the study of a defect (r²SCAN, against HSE06's band edges) run on monoclinic Ag2Al2SeS3 [C2], nickel dopant on an aluminum site finished: defect formation energy for a midgap Fermi level, minimized over the allowed atomic chemical potentials = 0.90 eV
r²SCAN+rVV10 run on monoclinic LaAg(CO3)2 [C2/c] finished: formation energy = -1.96 eV per atom
G0W0@r²SCAN (with r²SCAN's spin-orbit coupling added) run on tetragonal Rb4HfSe4 [P42/nmc] finished: calculated Eg^dir (G0W0+SOC) = 4.46 eV, calculated energy difference between the lowest direct and fundamental quasiparticle gaps (G₀W₀ including spin–orbit coupling) = 0.00 eV
the study of doping limits (r²SCAN+rVV10, against HSE06's band edges) run on orthorhombic BeSiN2 finished: p-type Fermi-level pinning energy above the valence-band maximum = 1.57 eV, E_CBM − E_pin for n-type doping = 1.70 eV
r²SCAN+rVV10 run on monoclinic AgGaGe2Se6 [Cc], (130) facet finished: surface energy σ = 0.40 J/m2
r²SCAN run on orthorhombic Nb3PN [Cmcm] finished: mass density = 7.79 g/cc, energy relative to competing phases = 48 meV/atom, cohesive energy per atom = 6.54 eV per atom, Fermi-level density of states = 0.42 per eV per atom
PBEsol run on ScNiP [Pnma] finished: atomic volume = 13.5 Å³/atom
r²SCAN+rVV10 run on monoclinic AuTeSe [P2/c], neutral tellurium vacancy finished: net moment change per monovacancy (ΔM_vac) = 0.00 Bohr magnetons
r²SCAN run on ZrNiSb [F-43m] finished: mass density = 7.90 g/cc, energy relative to competing phases = 37 meV/atom, cohesive energy per atom = 4.99 eV per atom, Fermi-level density of states = 0.55 per eV per atom
the study of a defect (r²SCAN, against HSE06's band edges) run on α-Ge3N4, carbon dopant on a nitrogen site finished: defect formation energy for a midgap Fermi level, minimized over the allowed atomic chemical potentials = 2.18 eV
r²SCAN run on rhombohedral SrCeN2 [R-3m] finished: compression modulus = 124 GPa
r²SCAN run on tetragonal Ag2InAlSe4 [I-4] finished: optical dielectric constant calculated with r2SCAN = 6.98